compound & space group & system & method & remark & result \\
\hline
MnCr2O4 & I41md & +1.5% biaxial strain in the (100) plane & rigid-ion Morse (force field) & doubtful & strain-induced change in total energy 4.206 meV atom⁻¹; direction-averaged in-plane stress σ$_{ip}$ (positive for tension) 4.100 GPa \\
L10 FeNi & P4/mmm, no. 123 & (001) biaxial strain, ε$_{∥}$ = +1%, ε$_{⊥}$ = 0 & CHGNet 0.3.0 (machine-learned potential) & - & strain-induced change in total energy 1.184 meV atom⁻¹; direction-averaged in-plane stress σ$_{ip}$ (positive for tension) 1.669 GPa \\
ordered In$_{0.75}$Al$_{0.25}$As & Cm, no. 8 & (001) biaxial strain, ε$_{∥}$ = -1.5%, ε$_{⊥}$ = 0 & PBEsol & - & strain-induced change in total energy 5.992 meV atom⁻¹; direction-averaged in-plane stress σ$_{ip}$ (positive for tension) -2.258 GPa \\
Ba2ZrTiO6 & P4/mmm & +2% uniaxial strain along [110], other dimensions held & PBE & - & strain-induced change in total energy 4.524 meV atom⁻¹; applied uniaxial stress (σ > 0 for tension) 5.339 GPa \\
ordered Sn$_{0.75}$Ge$_{0.25}$O$_{2}$ & C2/m, no. 12 & +3% (010) biaxial strain & rigid-ion Morse (force field) & - & strain-induced change in total energy 25.64 meV atom⁻¹; direction-averaged in-plane stress σ$_{ip}$ (positive for tension) 11.46 GPa \\
MoPAs & Cm & +2.4% uniaxial strain along [100], other dimensions held & SevenNet-0 (machine-learned potential) & - & strain-induced change in total energy 5.400 meV atom⁻¹; applied uniaxial stress (σ > 0 for tension) 4.304 GPa \\
Sn3S5Se & P3m1 & +2% uniaxial strain along [11-20] & PET-OMAD-S+D3(BJ) (machine-learned potential) & - & strain-induced change in total energy 2.679 meV atom⁻¹; applied uniaxial stress (σ > 0 for tension) 1.960 GPa \\
LaNbO$_{6}$Sr$_{2}$ & Pmm2, no. 25 & -3% (001) biaxial strain & PET-OMat-S (machine-learned potential) & - & strain-induced change in total energy 11.53 meV atom⁻¹; direction-averaged in-plane stress σ$_{ip}$ (positive for tension) -3.562 GPa \\
wurtzite boron monophosphide & - & +1% (0001) biaxial strain & PET-OMat-S+D3(BJ) (machine-learned potential) & - & strain-induced change in total energy 3.233 meV atom⁻¹; direction-averaged in-plane stress σ$_{ip}$ (positive for tension) 4.438 GPa \\
AlCoNb & Amm2, no. 38 & uniaxial strain ∥ [010]: +0.5% & PET-OMat-S (machine-learned potential) & - & strain-induced change in total energy 0.259 meV atom⁻¹; applied uniaxial stress (σ > 0 for tension) 1.228 GPa \\
Hf$_{2}$I$_{3}$P$_{3}$ & Pm, no. 6 & +1% (001) biaxial strain & PBE+D3(BJ) & - & strain-induced change in total energy 1.071 meV atom⁻¹; direction-averaged in-plane stress σ$_{ip}$ (positive for tension) 0.619 GPa \\
ordered Cd$_{0.5}$Zn$_{0.5}$S$_{0.5}$Se$_{0.5}$ & P3m1, no. 156 & (0001) biaxial strain, ε$_{∥}$ = +2.4%, ε$_{⊥}$ = 0 & PBE & doubtful & strain-induced change in total energy 9.522 meV atom⁻¹ \\
In$_{6}$SSe$_{5}$ & - & ultrathin sheet, uniaxial ε = -1% along the shortest lattice translation & r2SCAN+D3(BJ) & - & strain-induced change in total energy 0.600 meV atom⁻¹; uniaxial stress (tension positive) -0.565 N/m \\
ordered HgS$_{0.5}$Te$_{0.5}$ & P3m1, no. 156 & uniaxial strain ∥ [0001]: +2% & PW91 & - & strain-induced change in total energy 2.094 meV atom⁻¹; applied uniaxial stress (σ > 0 for tension) 1.106 GPa \\
InO$_{3}$Sc & R32, no. 155 & [1$\bar{1}$00], [0001] shear strain component = +0.75% & PET-OMat-S (machine-learned potential) & - & strain-induced change in total energy 0.143 meV atom⁻¹; stress in shear 0.488 GPa \\
Pt$_{3}$S$_{2}$Se$_{3}$Te & - & ultrathin sheet, biaxially strained in plane by -1% & MACE-MPA-0 (machine-learned potential) & - & strain-induced change in total energy 2.019 meV atom⁻¹; mean normal membrane stress (tension positive) -0.829 N/m \\